First-principles data

Fe$_3$Co$_3$Si$_2$ (#160); r²SCAN, from the optical spectrum; free-carrier plasma energy 5.26 eV
CaCu$_2$Ga$_3$ (#191); r²SCAN, from the optical spectrum; free-carrier plasma energy 6.19 eV